First-principles data

compound	symmetry	case	functional	remark	result
MgSnSbAs	I2_12_12_1	wavelength: 850, thickness: 1000, diameter: 20, bias: 1, gap: HSE06, bands: hse06, electron mobility: 4241, hole mobility: 324	a device simulation on DFT inputs	with an input set by hand	μe in the photodiode 4241.0 cm²/Vs; μp in the photodiode 324.0 cm²/Vs
barium hafnium sulfide	P6_3/mmc	gap: own, wavelength: 248, period: 100, width: 30, height: 150	Meep, on r2SCAN	-	wire-grid extinction ratio (ER) at λ = 248 nm 32.0 dB; transmission of the wire grid at 248 nm 45 %